DD-PBE0 on HSE06 geometries run on 4H-SiC [P63mc], Al on Si's site next to a vacancy of C, 4H polytype, charge 0, spin 1/2, on the hexagonal site of C and the quasi-cubic site of Si, about Cs symmetry, nucleus: Si with 3 C at 1.87 to 1.90 Å, 3.22 Å from the atom with the most spin, mean of 2 alike finished: N↑ − N↓ in the atom's Voronoi cell = 0.099 electrons
DD-PBE0 on HSE06 geometries run on Si, As_i defect, charge 0, spin 1/2, about Cs symmetry, nucleus: Si with 4 Si at 2.31 to 2.38 Å, 2.83 Å from the atom with the most spin, mean of 2 alike finished: N↑ − N↓ in the atom's Voronoi cell = 0.031 electrons
PBEsol on HSE06 geometries run on α-quartz SiO2 [P3221], Al on Si's site next to interstitial Cu, charge +1, spin 1/2, about C1 symmetry, nucleus: Si with 4 O at 1.59 to 1.64 Å, 2.8 Å from the atom with the most spin finished: N↑ − N↓ in the atom's Voronoi cell = 0.002 electrons
r²SCAN on HSE06 geometries run on beta-Si3N4 [P63/m], C on Si's site next to O on N's site, charge -2, spin 1/2, on the N site with 3 Si at a mean 1.74 Å, about C1 symmetry, nucleus: Si with 4 N at 1.72 to 1.77 Å, 3.04 Å from the atom with the most spin finished: N↑ − N↓ in the atom's Voronoi cell = 0.025 electrons